{"formula": "short-circuited W(110)/wurtzite Al₀.₆₇Sc₀.₃₃N(0001)/W(110) capacitor", "case": "8 cation planes thick, ordered alloy with zigzag chains of the rarer cation, bcc W strained to fit the film, abrupt single-domain model, with 1/3 N added for each outermost cation at its top interface, polarized away from the top interface", "xc": "HSE06 band edges on the r²SCAN+rVV10 line-up", "remark": "this method missed its lab check", "electron barrier (interface that the polarization points away from) [eV]": 1.58, "electron barrier (interface that the polarization points toward) [eV]": 1.83, "hole barrier (interface that the polarization points away from) [eV]": 2.65, "hole barrier (interface that the polarization points toward) [eV]": 2.41}
{"formula": "sapphire (Al₂O₃)", "case": "defect pair of Al-site Ga and Al-site La, Q = +2, S = 1, ~C1", "xc": "r²SCAN on HSE06 geometries", "net spin on all the Al atoms [electrons]": -0.03, "net spin on all the Ga atoms [electrons]": 0.00, "net spin on all the La atoms [electrons]": 0.05, "net spin on all the O atoms [electrons]": 1.98}
{"formula": "H₂O₂-mediated Sn–O bond scission in the SnO₂ model cluster Sn(OH)₃-OSn(OH)₃ in water without cleavage of the etchant's O–O bond", "case": "pathway with the entering group first bound to the metal, at 1 M etchant with 3 more explicit waters", "xc": "ωB97M-V/C-PCM//B3LYP-D4", "remark": "this method missed its lab check; in ωB97M-V/SMD it lies below a neighboring minimum, so is no barrier from that side; includes the metal's uptake of water; the metal may hold too few waters; forms with a further bridge, which can be much lower, were left out", "Gibbs energy of the second transition state relative to the separated reactants (H transfer, 25 °C) [kJ/mol]": -84.1}
{"formula": "1T-HfS2", "sg": "P-3m1", "case": "interstitial Fe, with the pure elements as reservoirs", "xc": "hybrid DFT (HSE06)", "remark": "a lower state may be missing; a hybrid suits this metal reservoir poorly; not checked against measurements", "formation energy with Fermi level in mid gap [eV]": -1.07, "most stable charge with Fermi level in mid gap [e]": 2, "formation energy with Fermi level at valence band top (charge +2) [eV]": -2.94, "formation energy with Fermi level at valence band top (charge +1) [eV]": -1.46, "formation energy with Fermi level at valence band top (charge 0) [eV]": 0.33}
{"formula": "interstitial H near the interface of HfO2/SiO2 on Si0.5Ge0.5(001) strained to Si", "case": "0.6 Å into the amorphous SiO2 from interface 1, the upper (001) face of Si0.5Ge0.5 against SiO2, bonded to 1 Ge + 1 Si at charge +1, bonded to 1 Si at charge -1", "xc": "HISS", "remark": "one site in one model; its rebonding leaves an atom further out short of a bond; its depth differs with its charge; the same calculation in HSE06 missed its lab check", "transition level above valence band of Si0.5Ge0.5 (+1/0) [eV]": 0.38}
{"formula": "hydrogen interstitial defect in amorphous In-W-Zn oxide of metal composition In:W:Zn = 3:1:2", "case": "155-atom model no. 3, E_F = E_CBM, chemical potential from ½H₂", "xc": "HISS", "remark": "a learned potential made the glass; the activation energy is too high, to judge by measurements on In-Ga-Zn oxides", "lowest formation energy plus long-range migration barrier (charge +1) [eV]": 0.90}
{"formula": "a 5-atom Mn cluster on Ru(0001), with a full layer of H in fcc hollows", "case": "unreacted with the surface", "xc": "r²SCAN+rVV10", "remark": "this method missed its lab check; a larger cell may hold a lower, longer shape; rests on an intact structure that is metastable against reacting with the surface", "energy of the heaped or upright form less the flat-lying form [eV]": 0.63}
{"formula": "bare (101̄0) surface of wurtzite ZnO", "case": "recoil ejection of O from the surface, velocity given to the outermost O atom at 50° from the outward normal, random unshadowed azimuth, O-Zn bonds to the surface: 3, 1.34 nm² cell, T = 0 K", "xc": "r²SCAN+rVV10 on r²SCAN geometries", "remark": "not checked against measurements", "frozen-atom removal energy (to take neutral O far away with every atom frozen) [eV]": 6.32}
{"formula": "shorted capacitor of tetragonal (P42/nmc) ZrO2 (100) between O-ended IrO2(100) electrodes", "case": "8 cation planes thick, clamped to the polar phase's lattice, pseudocubic indices, fourfold axis in the plane along the polar phase's long axis, rutile IrO2 strained to fit the film, single domain", "xc": "RPBE on r²SCAN+rVV10 geometries", "remark": "the same calculation in HSE06 missed its lab check", "electron barrier (mean of both interfaces) [eV]": 2.10, "hole barrier (mean of both interfaces) [eV]": 1.94}
{"formula": "alpha-quartz GeO2", "sg": "P3121", "case": "Al on Ge's site next to N on O's site, charge +1, C1 symmetry, atom: the defect's N, with 1 O, 1 Ge and 1 Al as neighbours", "xc": "DFT (r2SCAN)", "on-site force constant (stiffest axis, with all other atoms held) [eV/Å²]": 43.4, "on-site force constant (middle axis, with all other atoms held) [eV/Å²]": 21.4, "on-site force constant (softest axis, with all other atoms held) [eV/Å²]": 6.86}
{"formula": "cleavage of AlH(CH₃)₂* into Al(CH₃)₂* and H* on NiAl(110) with Al/Ni termination and 3.7 preadsorbed Cp per nm²", "case": "1.64 nm² surface supercell", "xc": "rev-vdW-DF2", "remark": "this method puts whole depositions too far uphill; the layer rearranges into a higher form than its reference, and a lower one may exist; an adsorbed state may be short-lived", "reaction energy (each species adsorbed separately) [eV]": 0.13}
{"formula": "H2O2 adsorbed on bare GaN(10-10)", "case": "coverage 1.01 per nm², reacted: split into O2H (on Ga) and H (on N), 1 O-H bond opened", "xc": "HSE06-D3//r²SCAN+rVV10", "remark": "not checked against measurements; other products may be lower", "reactive adsorption energy from the gas (negative if exothermic) [eV]": -2.84}
{"formula": "bixbyite In₂O₃", "sg": "Ia3̄", "case": "In-site Re, 6-coordinate In site, mean In–O bond length 2.18 Å, spin-only moments 2 μB (charge +2) and 3 μB (charge +1), charge +2 in a higher-lying local minimum", "xc": "HISS", "mass-weighted displacement ΔQ between the charge states (+2/+1) [amu^½ Å]": 1.74, "largest displacement of an atom between the charge states (+2/+1) [Å]": 0.13}
{"formula": "β-Ga₂O₃", "case": "Ga-site Ag, charge -1, spin 1/2, on the Ga site with 6 O at a mean 2.00 Å, about C1 symmetry, nucleus: O with 3 Ga at 1.85 to 2.04 Å and 1 Ag at 2.25 Å, 2.25 Å from the atom with the most spin", "xc": "DD-PBE0 on HSE06 geometries", "isotropic ¹⁷O hyperfine coupling a [MHz]": -38.6, "axial ¹⁷O hyperfine coupling b (A∥ = a + 2b) [MHz]": -13.4, "quadrupole coupling eQVzz/h of ¹⁷O [MHz]": -2.80, "net spin on the atom (in its Voronoi cell) [electrons]": 0.075}
{"formula": "Co(0001) surface, no adsorbates or surface termination groups", "case": "reaction CoCp2 → Co(C5H5)* + C5H5* (dissociative adsorption), surface cell area 0.84 nm²", "xc": "r²SCAN+rVV10", "remark": "not checked against measurements", "adsorption energy before reaction (negative if bound) [eV]": -1.24, "reaction energy (from the separated reactants to the product) [eV]": -2.95, "reaction energy (from the separated reactants to the product, at the best site found) [eV]": -3.00}
{"formula": "W(110)/a-Al₂O₃/W(110) (+6.2 O/nm²)", "case": "interstitial O (1.3 Å outside the electrode's outer plane; nearest its centre are O at 0.0 Å, Al at 1.8 Å and W at 2.0 Å) in a stack", "xc": "PBEsol on r²SCAN geometries", "remark": "atoms' shifts narrowly missed their lab check; one small model of the interface; the stack has a lower, rebuilt form", "initial-state Al 2p binding-energy shift caused by the defect (one atom 1.8 Å from the defect's centre) [eV]": -0.13, "initial-state W 4f binding-energy shift caused by the defect (one atom 2.0 Å from the defect's centre, the lower in value of 2 sorts there) [eV]": 0.24, "initial-state W 4f binding-energy shift caused by the defect (one atom 2.0 Å from the defect's centre, the higher in value of 2 sorts there) [eV]": 0.55, "initial-state O 1s binding-energy shift caused by the defect (one atom 2.3 Å from the defect's centre) [eV]": -0.15, "initial-state W 4f binding-energy shift caused by the defect (one atom 2.4 Å from the defect's centre) [eV]": 0.28, "initial-state O 1s binding-energy shift caused by the defect (one atom 2.7 Å from the defect's centre, the lower in value of 2 sorts there) [eV]": -0.09}
{"formula": "nitrided 4H-SiC/SiO₂ stack with (0001) and (000-1) interfaces", "case": "Si atom (bonded to 4 C at 1.85 to 1.93 Å; 1.8 Å from the defect's centre; 1.4 Å into the 4H-SiC from the interface at the C face (000-1) of 4H-SiC) at a C dangling bond (backed by three Si) (charge 0; spin moment 1 μB; 1.0 Å into the 4H-SiC from the interface at the C face (000-1) of 4H-SiC) in a stack", "xc": "HSE06 ΔSCF", "remark": "atoms' shifts narrowly missed their lab check; one small model of the interface; the mean of any spin-split line; the frozen core made Si's shifts 12% too large in test molecules", "core-level Si 2p binding-energy shift (relative to the same atom without the defect) [eV]": -0.04}
{"formula": "Ag_1 on Nb(110)", "xc": "RPBE", "remark": "the same calculation in r2SCAN+rVV10 missed its lab check on metal adatoms", "adsorption energy from the free atom (negative if bound) [eV]": -2.361}
{"formula": "ZrHfO₄", "sg": "Pc", "case": "defect pair of Hf-site Al and Hf-site Ti, polar orthorhombic phase, Hf and Zr in alternate (001) planes, charge 0, spin 1/2, about C1 symmetry, nucleus: Zr with 7 O at 2.01 to 2.28 Å, 2.25 Å from the atom with the most spin", "xc": "r²SCAN on HSE06 geometries", "remark": "a lower, rearranged state exists; the isotropic part is numerically unsure by about 3 MHz; the isotropic part lacks core polarization; in a test radical the isotropic part was over 25% off the all-electron value", "isotropic ⁹¹Zr hyperfine coupling a [MHz]": 4.83}
{"formula": "hydrogen-terminated 4H-SiC(112̄0) surface", "case": "reaction NH3(g) + H* → NH2* + H2(g) (exchange with a surface group; the two bonds swap partners) at a surface Si atom, 1.07 nm² surface cell", "xc": "HSE06-D3(BJ)//r²SCAN+rVV10", "remark": "not checked against measurements", "activation barrier (from the adsorbed state) [eV]": 2.28, "transition-state energy (relative to the separated reactants) [eV]": 2.09, "reverse barrier (from the adsorbed products) [eV]": 2.49, "overall barrier (largest rise from any state to a later one, desorption included) [eV]": 2.28}
{"formula": "gaseous BaCl2", "case": "name: barium dichloride", "xc": "binary-encounter-Bethe (BEB) theory on G0W0 levels//ωB97X-D3(BJ)", "remark": "this method missed its lab check; too low, as an outer core shell is left out", "peak total electron-impact ionization cross section [Å²]": 12.5}
{"formula": "amorphous In-Ga-Zn oxide (In:Ga:Zn = 1:3:6)", "case": "Ga atom (neighbours O at 1.83, 1.83, 1.85 and 1.93 Å; nearest metal Ga at 3.01 Å; 2.48 Å from the defect) at interstitial H (charge +1; as a hydroxyl; nearest metals Ga at 2.4 Å, Ga at 2.5 Å, Zn at 2.8 Å, In at 3.4 Å and Zn at 3.5 Å)", "xc": "HSE06 ΔSCF on r²SCAN geometries", "remark": "not checked against measurements; a learned potential made the glass; without the cell's charged background, about 0.2 eV higher per unit of positive charge", "core-level Ga 2p binding-energy shift (relative to its element's mean in the defect-free film) [eV]": 0.45}
{"formula": "rutile TiO₂", "case": "Ti-site Cu, total spin moment of 1 μB in the -2 charge state and 0 μB in the -3 charge state", "xc": "r²SCAN + one-dimensional multiphonon theory with HSE06 coupling", "remark": "depends on the cell's size; other routes probably dominate; such values missed their lab check badly, and real capture can be far faster", "direct multiphonon capture cross-section at 300 K (electron capture at charge -2) [cm²]": 1.4e-17}
{"formula": "diamond (C)", "case": "substitutional Ni impurity, charge +1, spin 1/2, about C2v symmetry, nucleus: C with 4 C at 1.47 to 1.55 Å, 2.59 Å from the atom with the most spin, mean of 2 alike", "xc": "hybrid DFT (HSE06)", "isotropic ¹³C hyperfine coupling a [MHz]": -5.68, "axial ¹³C hyperfine coupling b (A∥ = a + 2b) [MHz]": 2.23, "net spin on the atom (in its Voronoi cell) [electrons]": 0.012, "net s spin on the atom (in its PAW sphere) [electrons]": -0.001}